Computed values

## ScRuSi [P-62m], face: (2 0 1)
r2SCAN+rVV10 results
surface energy γ of the (201) face with its energetically favored termination: 2.26 J m⁻²

## Y4C5 (yttrium carbide) [Pbam, orthorhombic], face: (2 0 1)
r2SCAN results
surface energy γ of the (201) face with its energetically favored termination: 1.04 J m⁻²
(201) work function for the energetically most favorable termination: 2.43 eV